With PET-OMat-S (machine-learned potential), we obtain for orthorhombic MnAlSi(010) in Pnma (film thickness 9.1 Å) a surface energy σ of 2.29 J/m2.
Calculations on orthorhombic Cd2Zn3S4Se(100) in Imm2 (film thickness 7.9 Å) with LDA (remark: doubtful: it includes the strain energy of another functional's geometry) yield a surface energy σ of 0.59 J/m2.
Calculations on monoclinic LaZrNbN3(100) in P2_1/m (film thickness 11.2 Å) with mBEEF (remark: doubtful: it includes the strain energy of another functional's geometry) yield a surface energy σ of 1.96 J/m2.
With AM05, we obtain for orthorhombic lead dioxide(001) in Pnma (film thickness 8.5 Å) (remark: doubtful: it includes the strain energy of another functional's geometry) a surface energy σ of 0.93 J/m2.
With LDA, we obtain for hcp nickel(11-20) in P6_3/mmc (film thickness 7.3 Å) (remark: doubtful: it includes the strain energy of another functional's geometry) a surface energy σ of 2.85 J/m2. When Ni (Fm-3m) is measured, the mean surface energy is 1.9 J/m² (solid-vapour, near melting point).
With r2SCAN, we obtain for trigonal Pb2SnSTe2(11-20) in P-3m1 (film thickness 6.6 Å) a surface energy σ of 0.49 J/m2.
With r2SCAN, we obtain for orthorhombic Sc2ZrO(100) in Cmmm (film thickness 9.5 Å) a surface energy σ of 1.30 J/m2.
Calculations on the (11-20) surface of Sc4InGeC2 in P-6m2 (6.6 Å film) with MACE-MPA-0 (machine-learned potential) yield a surface energy σ of 1.21 J/m2.
With HISS, we obtain for the (110) surface plane of namansilite (NaMnSi2O6) (film thickness 12.6 Å) (remark: doubtful: it includes the strain energy of another functional's geometry) a surface energy σ of 0.80 J/m2.
With MEAM (force field), we obtain for L12 Pd3Cu(111) (film thickness 11.0 Å) a surface energy σ of 1.36 J/m2.
With r²SCAN+rVV10, we obtain for tetragonal CaLaCo4Ge4(101) in P4/mmm (film thickness 3.7 Å) (remark: doubtful: it includes the strain energy of another functional's geometry) a surface energy σ of 1.71 J/m2.
Calculations on tetragonal cobalt distannide(100) in I4/mcm (film thickness 6.3 Å) with r²SCAN+rVV10 yield a surface energy σ of 0.93 J/m2.
With LDA, we obtain for tetragonal Hf2Ru(110) in P4/mmm (film thickness 4.5 Å) (remark: doubtful: it includes the strain energy of another functional's geometry) a surface energy σ of 2.18 J/m2.
With MACE-MPA-0 (machine-learned potential), we obtain for monoclinic GaAlNSb(010) in Cc (film thickness 11.2 Å) a surface energy σ of 0.41 J/m2.
Calculations on orthorhombic Nb8Fe(001) in Fmmm (film thickness 20.5 Å) with HSEsol (remark: doubtful: it includes the strain energy of another functional's geometry) yield a surface energy σ of 2.60 J/m2.
With PET-OMAD-S (machine-learned potential), we obtain for tetragonal CdHg2Te3(100) in I-4m2 (film thickness 6.9 Å) a surface energy σ of 0.21 J/m2.
With HSE06, we obtain for tetragonal Fe2Co2Ni(100) in I4mm (film thickness 3.7 Å) (remark: doubtful: it includes the strain energy of another functional's geometry) a surface energy σ of 2.08 J/m2.
With r²SCAN+SOC, we obtain for the (110) surface of LaY4Au5 in P4/mmm (7.5 Å film) (remark: doubtful: it includes the strain energy of another functional's geometry) a surface energy σ of 1.04 J/m2.
With PBEsol, we obtain for orthorhombic chrome carbide(110) in Cmcm (film thickness 5.3 Å) a surface energy σ of 3.26 J/m2.
Calculations on hexagonal lanthanum fluorosulfide(11-20) in P-6m2 (film thickness 16.4 Å) with r²SCAN+rVV10 (remark: doubtful: it includes the strain energy of another functional's geometry) yield a surface energy σ of 1.12 J/m2.
With PET-OMat-S (machine-learned potential), we obtain for hexagonal Ta2CoAl3(10-10) in P6_3/mmc (film thickness 13.2 Å) a surface energy σ of 1.92 J/m2.
With SevenNet-l3i5 (machine-learned potential), we obtain for monoclinic Mn3Fe4(110) in C2/m (film thickness 7.6 Å) a surface energy σ of 2.14 J/m2.
Calculations on the (010) surface of Bi3AsTe3 in P21/m (8.6 Å film) with r2SCAN (remark: doubtful: it includes the strain energy of another functional's geometry) yield a surface energy σ of 0.23 J/m2.
Calculations on orthorhombic ordered Ta0.25Nb0.75O2(001) in Immm (film thickness 7.0 Å) with MACE-MPA-0 (machine-learned potential) yield a surface energy σ of 0.80 J/m2.